DFT results

W7Ni6 in No. 166 by vdW-DF3-opt1 => computed band gap 0.00 eV
Sc4RhCu2Ga in R-3m, (10-10) surface, 6.6 Å film by HSE => computed band gap 0.00 eV
TlGaSe2 in I4/mcm, (100) surface, 15.9 Å film by GGA-PBEsol => computed band gap 0.54 eV [experiment: bulk TlGaSe2 (monoclinic, C2/c): band gap = 1.95 eV (indirect)]
CaRuIrSi2 in I-4m2, (100) surface, 6.2 Å film by HSE12s => computed band gap 0.00 eV
NiTeO4 in Imma, (110) surface, 6.4 Å film by HSE (remark: not the ground state) => computed band gap 1.58 eV
Hf5TiRh4 in No. 123 by HSEsol => computed band gap 0.00 eV
RaAs2O6 in P-31m, (10-11) surface, 13.9 Å film by HSE => computed band gap 4.89 eV
TaWMo2P4 in No. 156, (11-20) facet, 8.1 Å film by GGA-PBEsol => computed band gap 0.00 eV